Computed values

Compound & Space group & Method & Bulk modulus [GPa] \\
\hline
ZrNi2Si & P63/mmc & MACE-MPA-0 (machine-learned potential) & 174 \\
orthorhombic HfVZrCrN$_4$ & Pmm2 & DFT (PBEsol) & 261 \\
tetragonal Sr$_2$SbBr & I4$_1$/amd & r2SCAN meta-GGA & 26 \\
orthorhombic In$_6$Ga$_2$As$_4$SbP$_3$ & Fmm2 & MACE-MPA-0 (machine-learned potential) & 58 \\